According to r²SCAN, the (111) surface plane of L12 Pt3V (4.5 Å thin film) has a near-Fermi-level density of states (DOS, window half-width ≈ 0.2 eV) of 1.138 states/eV per atom, a degree of spin polarisation around E_F of 13.86 % and a largest local magnetic moment (spin contribution) of 1.643 Bohr magnetons. At the vdW-DF-cx level, an atomically thin sheet of YTe3 (yttrium tritelluride) (space group Cmcm) (1-layer) (remark: doubtful) shows a near-Fermi-level density of states (DOS, window half-width ≈ 0.2 eV) of 0.247 states/eV per atom. At the PBE+D3(BJ) level, HfSTe (space group P3m1) shows a near-Fermi-level density of states (DOS, window half-width ≈ 0.2 eV) of 0.222 states/eV per atom and a mean magnitude of the group velocity on the Fermi surface of 3.876 10⁵ m/s. At the rev-vdW-DF2 level, the (110) surface plane of Mo3Nb2 (space group I4/mmm) (6.7 Å thin film) shows a near-Fermi-level density of states (DOS, window half-width ≈ 0.2 eV) of 1.123 states/eV per atom. At the GGA-PBE level, WVO4 (space group Cmmm) shows a near-Fermi-level density of states (DOS, window half-width ≈ 0.2 eV) of 0.455 states/eV per atom, a degree of spin polarisation around E_F of 57.11 % and a largest local magnetic moment (spin contribution) of 1.350 Bohr magnetons. At the DFT-LDA level, the (100) surface plane of NiIrSi2 (space group Pmn2_1) (5.2 Å thin film) shows a near-Fermi-level density of states (DOS, window half-width ≈ 0.2 eV) of 0.438 states/eV per atom. At the r²SCAN level, the (110) surface plane of WTa (space group Pm-3m) (4.6 Å thin film) shows a near-Fermi-level density of states (DOS, window half-width ≈ 0.2 eV) of 1.254 states/eV per atom. According to rVV10, WNbGe2Si2 (space group C2/m) has a near-Fermi-level density of states (DOS, window half-width ≈ 0.2 eV) of 0.259 states/eV per atom. According to GGA-PBEsol, the (100) surface plane of Ir2MoZrSi2 (space group Pmn2_1) (5.7 Å thin film) has a near-Fermi-level density of states (DOS, window half-width ≈ 0.2 eV) of 0.801 states/eV per atom. According to GGA-PBEsol, the (100) surface plane of NiPdGe (space group P4/nmm) (7.2 Å thin film) has a near-Fermi-level density of states (DOS, window half-width ≈ 0.2 eV) of 0.444 states/eV per atom. According to GGA-PBEsol, the (11-20) surface plane of NbTaN2 (space group P-6m2) (8.9 Å thin film) has a near-Fermi-level density of states (DOS, window half-width ≈ 0.2 eV) of 0.376 states/eV per atom. At the DFT-LDA level, the (100) surface plane of Zr2Si3Ge (space group C2) (9.0 Å thin film) shows a near-Fermi-level density of states (DOS, window half-width ≈ 0.2 eV) of 0.478 states/eV per atom. According to GGA-PBE, the (111) surface plane of L12 Rh3Hf (4.5 Å thin film) has a near-Fermi-level density of states (DOS, window half-width ≈ 0.2 eV) of 1.226 states/eV per atom. At the GGA-PBEsol level, the (110) surface plane of B2 ZnAu (space group Pm-3m) (9.0 Å thin film) shows a near-Fermi-level density of states (DOS, window half-width ≈ 0.2 eV) of 0.252 states/eV per atom. At the r²SCAN level, the (100) surface plane of FeNi (space group C2) (6.0 Å thin film) shows a near-Fermi-level density of states (DOS, window half-width ≈ 0.2 eV) of 0.672 states/eV per atom and a largest local magnetic moment (spin contribution) of 3.097 Bohr magnetons. At the GGA-PBEsol level, CrCuF4 (space group Cmmm) shows a near-Fermi-level density of states (DOS, window half-width ≈ 0.2 eV) of 0.297 states/eV per atom, a degree of spin polarisation around E_F of 99.06 % and a largest local magnetic moment (spin contribution) of 2.958 Bohr magnetons. At the PW91 level, InY2 (space group P6_3/mmc) shows a near-Fermi-level density of states (DOS, window half-width ≈ 0.2 eV) of 1.349 states/eV per atom. According to optB86b-vdW, the (001) surface plane of B19 PdTi (9.8 Å thin film) has a near-Fermi-level density of states (DOS, window half-width ≈ 0.2 eV) of 1.233 states/eV per atom. According to GGA-PBE, the (10-10) surface plane of epsilon-tantalum nitride (space group P-62m) (12.0 Å thin film) has a near-Fermi-level density of states (DOS, window half-width ≈ 0.2 eV) of 0.335 states/eV per atom. At the DFT-LDA level, the (100) surface plane of NiTiSi2 (space group Pmn2_1) (9.5 Å thin film) shows a near-Fermi-level density of states (DOS, window half-width ≈ 0.2 eV) of 0.470 states/eV per atom. According to PBE+D3(BJ), the (111) surface plane of CdLi (space group Fd-3m) (11.2 Å thin film) has a near-Fermi-level density of states (DOS, window half-width ≈ 0.2 eV) of 0.334 states/eV per atom. According to GGA-PBEsol, the (010) surface plane of CuNiHf2 (space group Amm2) (6.4 Å thin film) has a near-Fermi-level density of states (DOS, window half-width ≈ 0.2 eV) of 1.046 states/eV per atom. According to GGA-PBEsol, the (110) surface plane of NbTaC2 (space group P4/mmm) (4.4 Å thin film) (remark: doubtful) has a near-Fermi-level density of states (DOS, window half-width ≈ 0.2 eV) of 0.392 states/eV per atom. At the revPBE level, a (110) film of AlSb (about 8 Å thick) shows a near-Fermi-level density of states (DOS, window half-width ≈ 0.2 eV) of 0.400 states/eV per atom. According to GGA-PBE, the (101) surface plane of InNi2La2 (space group P4/mbm) (5.2 Å thin film) has a near-Fermi-level density of states (DOS, window half-width ≈ 0.2 eV) of 0.972 states/eV per atom. According to GGA-PBE, the (111) surface plane of fluorite-type cobalt disilicide (12.2 Å thin film) has a near-Fermi-level density of states (DOS, window half-width ≈ 0.2 eV) of 0.507 states/eV per atom. At the GGA-PBE level, an atomically thin sheet of FeSe (iron selenide) (space group P4/nmm) (2L) (remark: doubtful) shows a near-Fermi-level density of states (DOS, window half-width ≈ 0.2 eV) of 0.743 states/eV per atom. At the GGA-PBE level, a film with its surfaces parallel to the (100) planes of TiSi (titanium monosilicide) (~11 Å thick, outermost Ti replaced by Zr) (remark: doubtful) shows a near-Fermi-level density of states (DOS, window half-width ≈ 0.2 eV) of 0.562 states/eV per atom. According to DFT-LDA, an atomically thin sheet of O1-cobalt dioxide (space group P-3m1) (3L) has a near-Fermi-level density of states (DOS, window half-width ≈ 0.2 eV) of 0.859 states/eV per atom, a degree of spin polarisation around E_F of -49.43 % and a largest local magnetic moment (spin contribution) of 0.606 Bohr magnetons. According to GGA-PBE, a film with its surfaces parallel to the (10-10) planes of Sn2CuPt (~11 Å thick, outermost Sn replaced by Ge) has a near-Fermi-level density of states (DOS, window half-width ≈ 0.2 eV) of 0.498 states/eV per atom. According to revPBE, FeNbO4 (iron(III) niobate) (space group Cmmm) (remark: not the ground state; doubtful) has a near-Fermi-level density of states (DOS, window half-width ≈ 0.2 eV) of 0.139 states/eV per atom and a degree of spin polarisation around E_F of -33.00 %. According to DFT-LDA, a (11-20) film of CrB2 (about 7 Å thick, with W for the outermost Cr) has a near-Fermi-level density of states (DOS, window half-width ≈ 0.2 eV) of 0.683 states/eV per atom, a degree of spin polarisation around E_F of 9.74 % and a largest local magnetic moment (spin contribution) of 0.235 Bohr magnetons.